DFT results

Calculations on CsCuTe₃ (cesium copper telluride) (C2/c) (wavelength: 589) with HSE06 yield a HSE06 refractive index at 589 nm of 3.15 and a double refraction at 589 nm calculated from HSE06 hybrid-functional bands of 1.505.

Calculations on GdVO₄ (gadolinium vanadium oxide) (I4₁/a) (wavelength: 589) with HSE06 yield a HSE06 refractive index at 589 nm of 2.19 and a double refraction at 589 nm calculated from HSE06 hybrid-functional bands of 0.108.

With HSE06, we obtain for ZrMo₂O₈ (zirconium molybdenum oxide) (C2/m) (wavelength: 589) a HSE06 refractive index at 589 nm of 2.02 and a double refraction at 589 nm calculated from HSE06 hybrid-functional bands of 0.061.